DFT results

## rhombohedral Na$_3$Ag$_3$CoCl$_8$ [#166]
HSE06 hybrid DFT results
highest Co on-site moment magnitude within atom-centered spheres: 2.71 Bohr magnetons

## Ni-lizardite (nickel silicate hydroxide)
HSE06 hybrid DFT results
highest Ni on-site moment magnitude within atom-centered spheres: 1.72 Bohr magnetons

## trigonal AgPdAsO$_6$ [#163]
HSE06 hybrid DFT results
highest Ag on-site moment magnitude within atom-centered spheres: 0.77 Bohr magnetons
highest O on-site moment magnitude within atom-centered spheres: 0.14 Bohr magnetons

## monoclinic MgNiF$_5$ [#15]
HSE06 hybrid DFT results
highest Ni on-site moment magnitude within atom-centered spheres: 0.85 Bohr magnetons

## orthorhombic KTl$_2$VCl$_5$ [#71]
HSE06 hybrid DFT results
highest V on-site moment magnitude within atom-centered spheres: 2.43 Bohr magnetons

## orthorhombic CaYMn$_2$O$_6$ [#31]
HSE06 hybrid DFT results
highest Mn on-site moment magnitude within atom-centered spheres: 3.12 Bohr magnetons

## Sr3LaMn2O8 [Amm2]
HSE06 hybrid DFT results
highest Mn on-site moment magnitude within atom-centered spheres: 3.10 Bohr magnetons

## orthorhombic NpO$_2$(CO$_3$) [#44]
HSE06 hybrid DFT results
highest Np on-site moment magnitude within atom-centered spheres: 0.78 Bohr magnetons

## Fe(OH)Br [C2/m]
HSE06 hybrid DFT results
highest Fe on-site moment magnitude within atom-centered spheres: 3.44 Bohr magnetons

## orthorhombic Co$_3$U$_2$O$_8$ [#58]
HSE06 hybrid DFT results
highest Co on-site moment magnitude within atom-centered spheres: 2.58 Bohr magnetons
highest U on-site moment magnitude within atom-centered spheres: 0.87 Bohr magnetons

## triclinic C$_{12}$H$_{24}$N$_2$O$_6$S$_2$V [#1]
HSE06 hybrid DFT results
highest V on-site moment magnitude within atom-centered spheres: 0.71 Bohr magnetons
highest O on-site moment magnitude within atom-centered spheres: 0.11 Bohr magnetons

## rhombohedral Sr$_6$ScCr(BO$_3$)$_6$ [#148]
HSE06 hybrid DFT results
highest Cr on-site moment magnitude within atom-centered spheres: 2.46 Bohr magnetons